HSE03+SOC predicts that PtGeSi (P4/nmm) has a DOS near E_F (about ±0.2 eV) of 0.286 states/eV per atom.
hybrid DFT (HSE06) predicts that Ba₂Li₃Ge (R-3m, #166) (remark: doubtful: it relaxed to a cell whose proportions differ from the given one's by over 8%) has an average volume per atom of 29.9 Å^3/atom.